Relaxed structures from a DFT study of these cases:
- an O vacancy with added F near the interface of Hf0.5Zr0.5O2/SiO2 on Si(001)
- an O vacancy near the interface of Hf0.5Zr0.5O2/SiO2 on Si(001)

They can include metastable forms and reference structures, such as a clean host or a free molecule. Learned potentials proposed many of the starting structures, and made any amorphous part.

A periodic cell (FH4Hf17O130Si122Zr16, charge -1), relaxed in r2SCAN:
290
Lattice="10.8885 0 0 0 10.8885 0 1.0861 -0.355 38.0228" pbc="T T T"
O 2.863 2.729 0.144
O 8.327 8.113 0.197
Si 4.04 3.856 0.288
Si 9.47 9.27 0.26
Si 1.6 1.732 0.418
Si 2.015 7.051 0.378
Si 4.117 9.39 0.427
Si 7.212 6.97 0.499
Si 7.518 1.799 0.57
Si 9.192 3.578 0.607
Si 0.252 8.149 1.544
Si 2.836 0.053 1.62
Si 8.493 0.02 1.716
Si 5.683 2.782 1.657
Si 3.037 5.463 1.724
Si 8.319 5.384 1.802
Si 5.645 8.193 1.75
Si 0.111 2.763 1.857
Si 4.282 1.378 2.984
Si 9.796 6.794 3.004
Si 1.54 9.529 3.006
Si 1.571 4.156 3.077
Si 4.352 6.801 3.136
Si 7.046 9.572 3.054
Si 9.793 1.293 3.2
Si 6.938 4.103 3.166
Si 5.64 0.025 4.393
Si 2.939 2.737 4.387
Si 8.359 2.704 4.45
Si 0.225 5.488 4.449
Si 2.922 8.187 4.396
Si 8.415 8.165 4.379
Si 5.655 5.464 4.544
Si 0.266 10.835 4.502
Si 1.617 1.369 5.801
Si 6.991 1.361 5.796
Si 4.262 4.078 5.816
Si 9.744 4.088 5.787
Si 1.578 6.842 5.796
Si 7.067 6.835 5.817
Si 4.295 9.54 5.776
Si 9.745 9.495 5.809
Si 8.372 -0.006 7.13
Si 0.224 2.724 7.149
Si 2.961 0.014 7.175
Si 5.645 2.724 7.157
Si 8.403 5.447 7.177
Si 2.921 5.468 7.151
Si 0.215 8.155 7.18
Si 5.67 8.188 7.155
Si 4.322 1.373 8.547
Si 9.728 1.355 8.497
Si 1.574 4.11 8.511
Si 7.011 4.079 8.514
Si 4.303 6.805 8.514
Si 1.58 9.524 8.519
Si 7.037 9.545 8.523
Si 9.753 6.802 8.557
Si 5.703 0.018 9.896
Si 11.068 -0.028 9.856
Si 8.357 2.703 9.872
Si 2.963 2.778 9.864
Si 5.661 5.441 9.882
Si 11.108 5.435 9.906
Si 2.957 8.176 9.883
Si 8.376 8.174 9.899
Si 1.567 1.375 11.108
Si 9.697 4.074 11.22
Si 1.59 6.814 11.246
Si 6.998 6.813 11.247
Si 4.364 9.525 11.232
Si 7.036 1.357 11.313
Si 4.333 4.098 11.298
Si 9.715 9.528 11.296
Si 2.98 0.083 12.435
Si 11.059 2.643 12.476
Si 2.981 5.511 12.626
Si 8.351 5.454 12.594
Si 11.109 8.157 12.618
Si 8.341 -0.038 12.722
Si 5.699 2.733 12.695
Si 5.685 8.163 12.672
Si 1.55 4.034 13.726
Si 1.678 9.596 13.771
Si 4.296 1.31 13.968
Si 9.77 1.325 13.983
Si 9.731 6.788 13.978
Si 7.049 4.125 14.062
Si 4.27 6.881 14.097
Si 7.015 9.48 14.175
Si 2.636 2.516 15.102
Si 10.966 5.159 15.108
Si 0.561 0.176 15.185
Si 3.29 8.755 15.243
Si 8.722 2.968 15.278
Si 5.106 10.389 15.27
Si 5.866 5.72 15.384
Si 8.227 7.84 15.493
O 1.581 1.377 15.618
O 9.931 4.014 15.694
O 6.983 6.839 15.789
H 0.878 5.808 16.17
O 3.037 3.333 16.442
O 8.119 2.203 16.57
O 11.212 10.238 16.583
H 5.383 -0.071 16.67
O 5.117 5.29 16.749
O 2.495 8.635 16.706
O 8.916 8.099 16.966
F 7.746 4.531 17.268
Si 1.294 9.354 17.557
Si 7.752 2.971 17.999
Si 2.534 3.408 17.984
O 10.052 5.92 17.993
O 1.009 3.956 18.067
O 6.06 3.186 18.173
Si 5.216 4.545 18.184
Si 9.793 7.496 18.205
O 11.227 8.252 18.251
O 2.66 1.92 18.591
O 9.271 3.417 18.696
O 3.667 4.334 18.686
Si 10.473 4.494 18.675
O 1.995 10.259 18.703
O 7.605 1.614 18.982
O 5.925 5.527 19.282
Si 2.062 0.767 19.527
O 9.011 7.746 19.637
O 11.435 1.236 19.891
O 6.643 10.18 19.987
Si 7.53 0.669 20.234
O 10.8 4.858 20.229
O 9.087 0.247 20.559
Si 6.362 5.229 20.803
O 2.927 0.607 20.883
Si 10.377 1.037 21.067
O 7.826 4.642 21.145
Si 9.221 8.034 21.221
Hf 6.014 8.869 21.28
O 5.297 4.183 21.483
O 6.337 6.717 21.485
O 7.039 1.309 21.647
O 10.405 8.997 21.556
O 3.281 5.791 21.705
Zr 9.752 4.499 21.787
O 10.057 2.438 21.906
O 4.167 8.282 21.949
O 7.865 8.612 22.022
O 9.379 6.65 22.116
O 2.848 3.18 22.19
Si 3.9 4.39 22.227
O 1.57 7.714 22.179
O 11.066 0.319 22.362
Si 3.039 7.215 22.409
O 5.429 10.308 22.584
Hf 3.142 1.076 22.782
Zr 0.7 9.26 23.131
O 11.31 4.823 23.169
Zr 7.585 6.642 23.31
O 2.595 10.005 23.309
Hf 6.587 0.904 23.519
O 4.886 1.97 23.595
O 1.61 1.848 23.78
O 3.849 4.61 23.893
O 6.464 5.03 23.861
Hf 10.446 1.581 23.956
O 8.424 1.994 24.023
O 8.866 4.89 23.956
O 3.347 7.217 24.086
O 5.888 7.623 24.093
Zr 4.46 9.219 24.139
Hf 1.854 3.858 24.206
Zr 10.429 6.055 24.747
O 11.477 7.865 24.708
O 10.633 -0.222 24.782
O 8.708 7.47 24.812
O 6.26 10.183 24.899
Hf 5.044 5.954 25.026
O 3.722 0.353 25.117
Zr 7.532 3.641 25.056
O 10.992 3.101 25.295
O 1.39 5.503 25.498
O 6.582 1.712 25.559
Zr 4.542 2.237 25.758
O 2.702 3.048 25.956
O 5.597 4.055 25.988
Hf 2.151 7.341 26.047
O 3.716 8.782 26.069
O 6.7 6.303 26.376
O 9.783 6.018 26.643
O 3.766 6.06 26.561
O 8.636 9.762 26.565
Zr 6.839 -0.223 26.773
Hf 8.305 7.598 26.811
Hf 10.539 10.46 26.821
O 1.466 0.805 26.921
O 1.274 9.142 26.921
Zr 3.039 10.492 26.949
O 8.001 3.765 26.971
O 9.937 1.486 27.111
Hf 0.926 2.744 27.186
O 4.722 0.911 27.399
O 6.515 8.83 27.614
Zr 6.494 4.941 27.94
O 1.877 6.883 28.094
O 9.961 7.939 28.095
O 7.289 1.152 28.23
O 10.394 3.941 28.258
O 2.233 3.779 28.39
Hf 8.881 2.524 28.45
O 4.895 3.676 28.508
Zr 3.35 5.489 28.548
O 8.027 6.186 28.607
Hf 9.958 5.882 28.802
O 5.205 6.427 28.918
O 2.78 9.706 28.947
O 10.609 10.35 28.927
Zr 11.71 8.529 29.044
Zr 5.607 1.889 29.255
O 0.903 1.881 29.437
Hf 5.776 8.352 29.446
O 7.29 3.475 29.473
O 5.409 10.485 29.723
O 3.723 1.507 29.957
O 11.063 6.946 30.199
O 9.245 1.884 30.35
Hf 2.351 2.969 30.271
O 2.901 5.109 30.451
O 7.378 8.214 30.451
Hf 3.604 10.368 30.588
Zr 10.881 0.5 30.659
O 9.541 4.679 30.809
O 4.422 8.482 30.974
O 0.91 9.373 30.974
O 5.836 2.519 31.328
Zr 7.914 3.258 31.479
O 1.972 0.87 31.686
O 1.044 3.691 31.725
Si 10.572 4.514 32.03
Si 7.707 8.427 32.015
O 3.493 3.372 32.154
O 7.078 4.97 32.158
Hf 11.161 7.874 32.214
O 2.393 7.227 32.337
O 9.17 7.874 32.287
O 9.88 0.124 32.389
O 7.46 9.978 32.383
Zr 2.51 5.187 32.548
Si 4.829 2.608 32.604
O 7.794 1.725 32.734
O 11.218 5.825 32.707
O 3.219 9.849 32.781
O 6.507 7.621 32.854
Si 8.4 0.263 33.016
O 4.274 1.127 33.002
O 4.737 5.966 33.044
Hf 4.061 7.968 33.026
Si 2.76 0.487 33.076
O 9.766 3.605 33.15
Si 6.383 5.969 33.185
O 5.436 3.338 33.935
O 11.201 8.724 34.012
O 1.934 0.787 34.399
O 2.435 5.225 34.516
O 8.243 0.072 34.639
O 7.194 5.854 34.598
Si 9.987 3.449 34.805
O 3.417 7.645 34.897
O 11.512 2.892 35.154
O 8.796 2.517 35.34
O 9.265 7.477 35.332
O 3.485 2.559 35.42
O 9.643 4.921 35.369
Si 10.76 8.153 35.445
Si 1.959 1.964 35.525
Si 5.112 2.818 35.462
Si 2.451 6.485 35.531
Si 7.81 1.257 35.647
O 6.199 1.593 35.615
Si 8.493 6.07 35.561
O 11.83 7.003 35.831
O 5.441 3.825 36.706
O 10.808 9.241 36.686
O 1.871 1.276 36.992
O 2.886 5.91 36.991
O 8.161 0.798 37.147
O 7.875 6.002 37.063
H 5.854 9.607 37.24
H 10.764 3.645 37.301
O 4.121 7.9 37.97

A periodic cell (FH4Hf17O130Si122Zr16, charge +1), relaxed in r2SCAN:
290
Lattice="10.8885 0 0 0 10.8885 0 1.0861 -0.355 38.0228" pbc="T T T"
O 2.847 2.743 0.162
O 8.312 8.126 0.217
Si 4.028 3.867 0.281
Si 9.458 9.279 0.256
Si 1.586 1.741 0.411
Si 2.005 7.056 0.372
Si 4.104 9.399 0.41
Si 7.2 6.975 0.492
Si 7.51 1.807 0.561
Si 9.182 3.587 0.595
Si 0.241 8.156 1.535
Si 2.824 0.062 1.606
Si 5.672 2.792 1.647
Si 8.483 0.031 1.712
Si 3.028 5.473 1.721
Si 5.63 8.203 1.738
Si 8.309 5.39 1.794
Si 0.096 2.772 1.851
Si 4.267 1.388 2.965
Si 9.784 6.804 2.987
Si 1.527 9.541 2.99
Si 7.03 9.583 3.039
Si 1.555 4.169 3.063
Si 4.339 6.816 3.126
Si 9.778 1.305 3.192
Si 6.924 4.112 3.153
Si 5.622 0.038 4.375
Si 2.923 2.748 4.367
Si 8.341 2.715 4.44
Si 0.208 5.5 4.435
Si 2.907 8.201 4.383
Si 8.4 8.173 4.359
Si 5.643 5.475 4.529
Si 0.253 10.844 4.488
Si 1.602 1.382 5.78
Si 6.968 1.371 5.777
Si 4.245 4.089 5.792
Si 9.725 4.103 5.769
Si 7.055 6.844 5.798
Si 1.56 6.857 5.776
Si 9.728 9.505 5.787
Si 4.279 9.557 5.757
Si 8.348 -0.001 7.104
Si 0.204 2.736 7.124
Si 5.622 2.738 7.138
Si 2.902 5.481 7.124
Si 5.658 8.202 7.128
Si 2.946 0.033 7.158
Si 8.385 5.457 7.164
Si 11.086 8.17 7.162
Si 4.305 1.39 8.531
Si 9.702 1.366 8.458
Si 1.557 4.121 8.48
Si 6.983 4.091 8.496
Si 4.288 6.819 8.475
Si 9.736 6.818 8.535
Si 1.56 9.548 8.495
Si 7.017 9.553 8.502
Si 11.038 0 9.825
Si 8.325 2.698 9.844
Si 2.94 2.798 9.846
Si 2.953 8.2 9.842
Si 5.685 0.027 9.876
Si 11.095 5.45 9.881
Si 5.63 5.463 9.858
Si 8.359 8.182 9.882
Si 1.54 1.394 11.076
Si 9.688 4.066 11.168
Si 1.611 6.813 11.194
Si 6.967 6.831 11.223
Si 4.347 9.539 11.208
Si 7.02 1.347 11.301
Si 4.306 4.124 11.275
Si 9.691 9.553 11.262
Si 2.934 0.087 12.397
Si 11.042 2.667 12.463
Si 5.663 2.736 12.647
Si 8.284 5.417 12.557
Si 2.97 5.545 12.637
Si 11.139 8.21 12.552
Si 8.338 -0.036 12.733
Si 5.669 8.188 12.663
Si 1.498 4.089 13.715
Si 9.868 6.653 13.702
Si 1.674 9.611 13.783
Si 4.226 1.356 13.891
Si 9.785 1.326 13.965
Si 7.002 4.078 14.052
Si 4.268 6.934 14.097
Si 6.964 9.513 14.186
Si 2.589 2.553 15.099
Si 0.55 0.186 15.207
Si 8.72 2.948 15.24
Si 10.902 5.203 15.155
Si 5.044 10.492 15.238
Si 5.877 5.743 15.327
Si 3.283 8.794 15.27
O 1.547 1.415 15.624
O 9.828 4.088 15.708
O 7.211 6.657 15.652
Si 7.567 8.162 16.146
H 0.819 5.863 16.197
O 3.062 3.351 16.422
H 5.344 0.091 16.61
O 8.194 2.175 16.571
O 11.206 10.26 16.606
O 2.489 8.667 16.722
O 5.148 5.468 16.753
O 8.927 8.102 17.018
F 6.416 8.587 17.169
Si 1.292 9.38 17.591
O 6.511 3.606 17.872
Si 2.607 3.401 17.986
O 10.05 5.925 18.011
Si 7.871 2.745 18.063
O 1.084 4.003 18.079
Si 5.34 4.686 18.157
Si 9.804 7.508 18.268
O 11.235 8.258 18.263
O 9.25 3.489 18.529
O 2.687 1.915 18.585
O 3.851 4.231 18.641
Si 10.524 4.512 18.686
O 1.982 10.286 18.73
O 7.42 1.567 19.038
O 5.963 5.604 19.327
Si 2.091 0.787 19.572
O 9.01 7.736 19.678
O 0.59 1.301 19.934
O 6.671 10.117 20.022
O 10.771 4.777 20.244
Si 7.539 0.584 20.311
O 9.142 0.298 20.435
O 2.969 0.613 20.904
Si 6.403 5.238 20.851
Si 10.398 1.056 21.09
O 7.857 4.592 21.093
Si 9.22 8.032 21.27
Hf 6.012 8.843 21.358
O 5.315 4.189 21.477
O 6.393 6.714 21.539
O 10.416 8.991 21.556
O 7.112 1.238 21.71
O 3.287 5.776 21.712
O 10.041 2.441 21.922
Zr 9.75 4.498 21.87
O 4.161 8.259 21.934
O 9.367 6.638 22.135
O 7.886 8.631 22.082
O 2.887 3.159 22.202
Si 3.921 4.384 22.245
O 1.566 7.695 22.195
O 11.029 0.304 22.381
Si 3.038 7.199 22.424
O 5.41 10.313 22.624
Hf 3.182 1.066 22.829
O 11.332 4.82 23.189
Zr 0.703 9.244 23.158
O 2.59 9.992 23.315
Zr 7.608 6.677 23.399
Hf 6.603 0.875 23.601
O 4.922 1.974 23.632
O 1.615 1.833 23.775
O 3.864 4.612 23.902
O 6.485 5.042 23.861
Hf 10.453 1.562 24
O 8.884 4.891 23.977
O 8.434 1.991 24.054
O 3.358 7.215 24.097
O 5.892 7.642 24.105
Hf 1.873 3.841 24.229
Zr 4.445 9.223 24.182
O 11.499 7.845 24.728
Zr 10.454 6.037 24.805
O 10.644 10.645 24.803
O 8.755 7.485 24.86
O 6.266 10.167 24.94
Hf 5.053 5.948 25.038
O 3.73 0.344 25.117
Zr 7.534 3.636 25.079
O 11.009 3.096 25.309
O 1.418 5.485 25.525
O 6.6 1.694 25.604
Zr 4.559 2.228 25.81
O 2.717 3.03 25.966
O 5.605 4.047 25.977
Hf 2.168 7.33 26.079
O 3.724 8.776 26.098
O 6.73 6.282 26.368
O 3.789 6.055 26.577
O 8.639 9.757 26.603
O 9.804 5.999 26.682
Zr 6.835 -0.249 26.831
O 1.471 0.796 26.926
Hf 8.317 7.594 26.864
O 1.277 9.128 26.941
Hf 10.541 10.451 26.853
O 8.013 3.754 26.983
Zr 3.034 10.481 26.981
O 9.944 1.481 27.117
Hf 0.932 2.733 27.216
O 4.73 0.877 27.417
O 6.531 8.789 27.637
Zr 6.506 4.93 27.953
O 1.9 6.875 28.117
O 9.966 7.924 28.13
O 7.302 1.135 28.261
O 10.402 3.927 28.281
O 2.25 3.759 28.404
Hf 8.89 2.51 28.473
O 4.912 3.638 28.477
Zr 3.36 5.47 28.567
O 8.03 6.179 28.622
Hf 9.962 5.862 28.845
O 5.219 6.395 28.933
O 10.614 10.34 28.944
O 2.778 9.706 28.964
Zr 11.718 8.516 29.069
Zr 5.619 1.879 29.279
O 0.909 1.867 29.439
O 7.298 3.469 29.484
Hf 5.782 8.323 29.473
O 5.42 10.459 29.726
O 3.736 1.494 29.97
O 11.081 6.928 30.22
Hf 2.353 2.948 30.292
O 9.255 1.882 30.369
O 2.919 5.085 30.464
O 7.387 8.191 30.47
Hf 3.619 10.355 30.603
Zr 10.886 0.489 30.681
O 9.542 4.682 30.817
O 4.42 8.463 30.984
O 0.906 9.364 30.991
O 5.836 2.518 31.337
Zr 7.915 3.253 31.498
O 1.976 0.865 31.693
O 1.041 3.685 31.73
Si 10.572 4.511 32.04
Si 7.71 8.413 32.036
O 3.484 3.354 32.174
O 7.076 4.964 32.164
Hf 11.162 7.863 32.233
O 9.172 7.858 32.311
O 9.879 0.117 32.403
O 2.394 7.215 32.35
O 7.461 9.966 32.391
Si 4.828 2.598 32.614
Zr 2.51 5.177 32.561
O 7.787 1.715 32.744
O 11.218 5.815 32.727
O 3.22 9.84 32.785
O 6.502 7.613 32.87
Si 8.396 0.253 33.025
O 4.281 1.114 33.009
Hf 4.06 7.957 33.042
Si 2.764 0.478 33.083
O 4.731 5.954 33.057
O 9.756 3.599 33.152
Si 6.378 5.959 33.194
O 5.437 3.332 33.941
O 11.207 8.722 34.026
O 1.934 0.781 34.403
O 2.426 5.215 34.529
O 8.236 0.063 34.648
O 7.19 5.842 34.606
Si 9.98 3.443 34.807
O 3.412 7.636 34.912
O 11.505 2.887 35.155
O 8.79 2.513 35.349
O 9.262 7.473 35.344
O 3.481 2.556 35.43
O 9.64 4.915 35.376
Si 1.953 1.963 35.521
Si 5.107 2.815 35.463
Si 2.442 6.478 35.537
Si 10.757 8.149 35.452
Si 7.801 1.253 35.647
O 6.191 1.591 35.63
Si 8.492 6.064 35.56
O 11.826 7.002 35.854
O 5.431 3.829 36.707
O 10.798 9.245 36.69
O 1.858 1.28 36.994
O 2.879 5.9 37
O 7.871 6 37.066
O 8.151 0.792 37.152
H 5.842 9.615 37.225
H 10.767 3.662 37.297
O 4.106 7.909 37.97

A periodic cell (FH4Hf17O130Si122Zr16, charge +1), relaxed in HSE06:
290
Lattice="10.8885 0 0 0 10.8885 0 1.0861 -0.355 38.0228" pbc="T T T"
O 2.849 2.726 0.187
O 8.313 8.117 0.244
Si 4.028 3.848 0.296
Si 9.46 9.265 0.271
Si 1.589 1.725 0.424
Si 2.005 7.052 0.377
Si 4.102 9.393 0.431
Si 7.199 6.97 0.504
Si 7.505 1.796 0.579
Si 9.172 3.57 0.624
Si 0.24 8.144 1.545
Si 2.822 0.053 1.625
Si 8.48 0.016 1.719
Si 5.668 2.779 1.662
Si 3.023 5.462 1.722
Si 5.628 8.192 1.749
Si 8.302 5.381 1.806
Si 0.095 2.757 1.86
Si 4.264 1.379 2.979
Si 9.781 6.793 2.994
Si 1.523 9.529 2.999
Si 7.028 9.572 3.047
Si 1.553 4.158 3.067
Si 4.335 6.802 3.131
Si 9.775 1.291 3.198
Si 6.918 4.102 3.162
Si 5.62 0.027 4.379
Si 2.919 2.74 4.371
Si 8.339 2.704 4.438
Si 0.205 5.488 4.435
Si 2.905 8.189 4.383
Si 8.398 8.162 4.362
Si 5.637 5.465 4.535
Si 0.25 10.832 4.493
Si 1.599 1.372 5.78
Si 6.966 1.362 5.776
Si 4.24 4.079 5.795
Si 9.723 4.092 5.767
Si 1.557 6.846 5.774
Si 7.053 6.834 5.798
Si 4.276 9.546 5.757
Si 9.725 9.493 5.789
Si 8.345 -0.01 7.098
Si 5.62 2.727 7.133
Si 11.09 2.727 7.118
Si 2.898 5.472 7.12
Si 5.655 8.193 7.123
Si 2.943 0.023 7.153
Si 8.383 5.445 7.158
Si 11.085 8.16 7.157
Si 4.302 1.38 8.525
Si 9.698 1.358 8.45
Si 1.554 4.11 8.472
Si 6.979 4.082 8.489
Si 4.282 6.812 8.468
Si 9.735 6.807 8.527
Si 1.557 9.539 8.488
Si 7.013 9.545 8.494
Si 11.035 -0.008 9.811
Si 8.319 2.687 9.831
Si 2.938 2.789 9.834
Si 5.623 5.453 9.843
Si 2.953 8.196 9.833
Si 5.682 0.017 9.865
Si 11.094 5.439 9.867
Si 8.356 8.173 9.865
Si 1.536 1.385 11.061
Si 9.69 4.053 11.15
Si 1.612 6.802 11.18
Si 6.956 6.829 11.2
Si 4.346 9.533 11.201
Si 9.681 9.55 11.242
Si 7.014 1.339 11.29
Si 4.302 4.117 11.262
Si 2.934 0.083 12.38
Si 11.039 2.655 12.443
Si 8.26 5.396 12.516
Si 11.146 8.221 12.52
Si 5.655 2.728 12.63
Si 2.975 5.541 12.622
Si 8.332 -0.044 12.716
Si 5.668 8.181 12.651
Si 9.91 6.589 13.605
Si 1.503 4.077 13.688
Si 1.678 9.607 13.768
Si 9.78 1.317 13.946
Si 4.22 1.35 13.88
Si 6.997 4.071 14.031
Si 4.271 6.928 14.088
Si 6.963 9.505 14.17
Si 2.584 2.548 15.083
Si 10.899 5.179 15.124
Si 0.548 0.182 15.181
Si 8.709 2.938 15.215
Si 5.043 10.481 15.211
Si 5.893 5.743 15.312
Si 3.286 8.79 15.251
O 1.538 1.412 15.591
O 7.225 6.665 15.614
O 9.813 4.082 15.668
Si 7.567 8.162 16.137
H 0.776 5.87 16.172
O 3.032 3.351 16.409
H 5.341 0.077 16.584
O 8.18 2.181 16.551
O 11.209 10.261 16.581
O 5.192 5.456 16.746
O 2.492 8.678 16.702
O 8.918 8.098 17.02
F 6.408 8.578 17.15
Si 1.297 9.393 17.57
O 6.492 3.566 17.892
Si 2.593 3.414 17.975
O 10.062 5.943 18.025
Si 7.872 2.735 18.05
O 1.077 4.027 18.082
Si 5.347 4.673 18.153
O 11.237 8.275 18.243
Si 9.811 7.522 18.271
O 9.239 3.508 18.493
O 2.665 1.936 18.586
O 3.845 4.243 18.612
Si 10.514 4.52 18.688
O 1.982 10.304 18.705
O 7.466 1.543 19.025
O 5.97 5.578 19.33
Si 2.079 0.796 19.562
O 9.038 7.758 19.688
O 0.574 1.287 19.932
O 6.674 10.117 20.029
Si 7.542 0.58 20.316
O 10.733 4.75 20.252
O 9.139 0.287 20.477
O 2.956 0.628 20.893
Si 6.395 5.228 20.861
Si 10.4 1.052 21.105
O 7.841 4.579 21.124
Si 9.217 8.023 21.288
Hf 6.009 8.835 21.356
O 5.293 4.198 21.486
O 6.384 6.704 21.541
O 10.395 8.981 21.627
O 7.094 1.245 21.702
O 3.27 5.791 21.729
O 10.044 2.437 21.935
Zr 9.732 4.492 21.885
O 4.164 8.264 21.939
O 9.346 6.619 22.133
O 7.874 8.606 22.085
O 2.874 3.178 22.217
O 1.573 7.723 22.207
Si 3.905 4.4 22.257
O 11.048 0.307 22.389
Si 3.037 7.218 22.436
O 5.435 10.291 22.639
Hf 3.156 1.075 22.82
O 11.299 4.816 23.205
Zr 0.714 9.255 23.179
O 2.605 10 23.32
Zr 7.594 6.671 23.402
Hf 6.597 0.881 23.597
O 4.9 1.954 23.627
O 1.606 1.849 23.774
O 3.855 4.624 23.91
O 6.479 5.047 23.882
Hf 10.451 1.574 24.006
O 8.869 4.898 23.99
O 8.425 2.005 24.061
O 3.359 7.235 24.105
O 5.889 7.64 24.115
Hf 1.862 3.855 24.243
Zr 4.45 9.231 24.194
O 11.486 7.854 24.731
O 10.646 -0.231 24.807
Zr 10.439 6.05 24.805
O 8.74 7.472 24.858
O 6.25 10.185 24.96
O 3.721 0.347 25.136
Zr 7.517 3.642 25.09
Hf 5.049 5.949 25.056
O 11.016 3.091 25.322
O 1.399 5.504 25.517
O 6.584 1.712 25.586
Zr 4.548 2.218 25.791
O 2.717 3.034 25.964
O 5.594 4.046 25.992
Hf 2.162 7.34 26.085
O 3.712 8.793 26.097
O 6.717 6.286 26.388
O 3.771 6.065 26.583
O 8.635 9.77 26.602
O 9.802 6.014 26.679
Zr 6.839 -0.239 26.835
O 1.474 0.797 26.936
Hf 8.314 7.597 26.865
O 1.279 9.138 26.949
Hf 10.544 10.46 26.857
O 7.996 3.766 26.986
Zr 3.032 10.49 26.99
O 9.95 1.487 27.131
Hf 0.937 2.734 27.23
O 4.718 0.908 27.413
O 6.539 8.812 27.641
Zr 6.507 4.941 27.964
O 1.909 6.892 28.125
O 9.971 7.93 28.124
O 7.282 1.156 28.25
O 10.398 3.935 28.28
O 2.255 3.777 28.406
Hf 8.884 2.521 28.471
O 4.921 3.673 28.519
Zr 3.363 5.486 28.574
O 8.032 6.186 28.619
Hf 9.965 5.875 28.839
O 5.214 6.413 28.927
O 10.623 10.344 28.944
O 2.776 9.719 28.966
Zr 11.717 8.526 29.067
Zr 5.614 1.901 29.277
O 0.92 1.877 29.449
O 7.302 3.476 29.492
Hf 5.786 8.341 29.475
O 5.414 10.469 29.709
O 3.747 1.512 29.977
O 11.078 6.943 30.21
Hf 2.363 2.968 30.293
O 9.259 1.882 30.356
O 2.911 5.101 30.459
O 7.389 8.217 30.474
Hf 3.624 10.371 30.602
Zr 10.89 0.496 30.67
O 9.554 4.669 30.838
O 4.433 8.487 30.989
O 0.898 9.369 30.98
O 5.852 2.514 31.341
Zr 7.925 3.256 31.496
O 1.976 0.862 31.69
O 1.064 3.697 31.741
Si 7.725 8.426 32.035
Si 10.59 4.509 32.055
O 3.509 3.383 32.158
O 7.089 4.952 32.185
Hf 11.171 7.87 32.232
O 9.184 7.869 32.298
O 9.891 0.126 32.384
O 2.412 7.222 32.351
O 7.479 9.973 32.405
Si 4.835 2.607 32.61
Zr 2.523 5.193 32.557
O 7.818 1.726 32.734
O 11.241 5.822 32.713
O 3.231 9.851 32.783
O 6.526 7.615 32.866
Si 8.418 0.264 33.022
O 4.271 1.129 32.996
Hf 4.075 7.967 33.045
Si 2.763 0.484 33.081
O 4.754 5.973 33.058
O 9.793 3.604 33.177
Si 6.399 5.966 33.199
O 5.432 3.324 33.948
O 11.202 8.718 34.03
O 1.937 0.789 34.401
O 2.446 5.237 34.516
O 8.262 0.079 34.645
O 7.206 5.855 34.612
Si 10.002 3.445 34.829
O 3.433 7.648 34.912
O 11.523 2.888 35.188
O 3.493 2.536 35.445
O 8.813 2.511 35.36
O 9.645 4.911 35.398
O 9.279 7.465 35.359
Si 1.965 1.952 35.536
Si 5.116 2.8 35.47
Si 2.463 6.49 35.533
Si 10.769 8.147 35.46
O 6.213 1.588 35.622
Si 8.501 6.064 35.574
Si 7.822 1.257 35.652
O 11.849 7.011 35.85
O 5.435 3.8 36.723
O 10.803 9.23 36.706
O 1.876 1.258 37.002
O 2.892 5.912 36.996
O 7.875 6.004 37.075
O 8.155 0.8 37.159
H 5.837 9.612 37.247
H 10.742 3.637 37.319
O 4.099 7.911 37.996
